Calculated properties

At the r²SCAN+rVV10 level, SnCaSe₂(110) surface in No. 123 shows an IP of 3.58 eV. According to r²SCAN, Pb₂Na₁₃(100) surface in No. 2 has a surface energy per unit area of 0.29 J m-2. At the r²SCAN level, Ni2BiS in Pmma shows a crystal density of 8.13 g/cm^3, a signed distance to the hull of all other phases (positive above) of 45 meV per atom, a cohesion energy of 3.85 eV/atom and a Fermi-level density of states of 0.52 per eV per atom. At the r²SCAN+rVV10 level, the (111) surface of Th2Cu2Sn in P4/mbm shows a surface energy per unit area of 1.50 J m-2.